pristine (-111) facet of monoclinic-phase ZrO2, ordered monolayer of the phosphonic acid C10H6F17O3P (R-PO(OH)2 → RPO3H* + H*, R = 1H,1H,2H,2H-perfluorodecyl, H* on a surface anion), coverage 2.25 molecules nm⁻², 1 per surface cell by BEEF-vdW on rev-vdW-DF2 geometries (remark: not checked against measurements; protons moved, so the layer isn't quite the equation's product) => reaction energy per molecule (from the uncoated surface and the gas, negative if favourable) -3.61 eV
clean W(110), ordered monolayer of the alkyne C20H38 (R-C≡CH → RCC* + ½ H2, R = octadecyl), coverage 4.04 molecules nm⁻², 2 per surface cell by r2SCAN+rVV10 on rev-vdW-DF2 geometries (remark: not checked against measurements) => reaction energy per molecule (from the uncoated surface and the gas, negative if favourable) -5.39 eV, work function of the uncoated surface 5.01 eV
bare Mo(110), ordered monolayer of the carboxylic acid C3H6O2 (R-COOH → RCOO* + ½ H2, R = ethyl), 3.58 molecules per nm², 1 per cell by r2SCAN+rVV10 on rev-vdW-DF2 geometries (remark: not checked against measurements; a carboxylate has bent over, and binds through its carbon too) => reaction energy per molecule (from the uncoated surface and the gas, negative if favourable) -2.57 eV
bare monoclinic HfO2(-111), ordered monolayer of the sulfonic acid C8H18O3S (R-SO3H → RSO3* + H*, R = octyl, H* on a surface anion), 4.58 molecules per nm², 2 per cell by rev-vdW-DF2 (remark: not checked against measurements) => reaction energy per molecule (from the uncoated surface and the gas, negative if favourable) -2.86 eV, reaction energy per area (from the uncoated surface and the gas, negative if favourable) -13.1 eV/nm²
pristine (100) face of TiN, ordered monolayer of the alkyne C10H18 (R-C≡CH → RCC* + ½ H2, R = octyl), coverage 4.48 molecules nm⁻², 2 per surface cell by BEEF-vdW on rev-vdW-DF2 geometries (remark: not checked against measurements) => reaction energy per molecule (from the uncoated surface and the gas, negative if favourable) -0.80 eV, work function of the uncoated surface 3.14 eV
clean Cu(111), ordered monolayer of the phosphonic acid C12H27O3P (R-PO(OH)2 → RPO3H* + ½ H2, R = dodecyl), coverage 3.64 molecules nm⁻², 1 per surface cell by optB88-vdW on rev-vdW-DF2 geometries (remark: not checked against measurements) => reaction energy per molecule (from the uncoated surface and the gas, negative if favourable) -2.75 eV
alpha-phase Al2O3 with a clean exposed (0001) plane, ordered monolayer of the carboxylic acid C5H10O2 (R-COOH → RCOO* + H*, R = butyl, H* on a surface anion), coverage 3.41 molecules nm⁻², 2 per surface cell by rev-vdW-DF2 (remark: not checked against measurements; a surface atom has sunk, which raises the work function, and another form may be as low) => reaction energy per molecule (from the uncoated surface and the gas, negative if favourable) -2.50 eV, reaction energy per area (from the uncoated surface and the gas, negative if favourable) -8.5 eV/nm²
pristine (001) facet of monoclinic-phase WO3, ordered monolayer of the thiol C11H24S (R-SH → RS* + H*, R = undecyl, H* on a surface anion), coverage 3.69 molecules nm⁻², 2 per surface cell by BEEF-vdW on rev-vdW-DF2 geometries (remark: not checked against measurements; protons moved, so the layer isn't quite the equation's product) => reaction energy per molecule (from the uncoated surface and the gas, negative if favourable) -1.26 eV
clean Pt(111), ordered monolayer of the thiol C4H10S (R-SH → RS* + ½ H2, R = butyl), coverage 5 molecules nm⁻², 1 per surface cell by BEEF-vdW on rev-vdW-DF2 geometries (remark: not checked against measurements) => reaction energy per molecule (from the uncoated surface and the gas, negative if favourable) -1.21 eV, work function of the uncoated surface 5.92 eV
clean Au(111), ordered monolayer of the phosphonic acid C12H27O3P (R-PO(OH)2 → RPO3H* + ½ H2, R = dodecyl), coverage 4.58 molecules nm⁻², 1 per surface cell by r2SCAN+rVV10 on rev-vdW-DF2 geometries (remark: not checked against measurements; without the herringbone reconstruction) => reaction energy per molecule (from the uncoated surface and the gas, negative if favourable) -1.56 eV, work function of the uncoated surface 5.25 eV
pristine anatase TiO2(101), ordered monolayer of the alcohol C8H18O (R-OH → RO* + H*, R = octyl, H* on a surface anion), coverage 2.58 molecules nm⁻², 1 per surface cell by BEEF-vdW on rev-vdW-DF2 geometries (remark: not checked against measurements; protons moved, so the layer isn't quite the equation's product) => reaction energy per molecule (from the uncoated surface and the gas, negative if favourable) -1.21 eV
clean Ta(110), ordered monolayer of the phosphonic acid C12H27O3P (R-PO(OH)2 → RPO3H* + ½ H2, R = dodecyl), coverage 5.21 molecules nm⁻², 2 per surface cell by BEEF-vdW on rev-vdW-DF2 geometries (remark: not checked against measurements) => reaction energy per molecule (from the uncoated surface and the gas, negative if favourable) -3.05 eV, work function of the uncoated surface 5.01 eV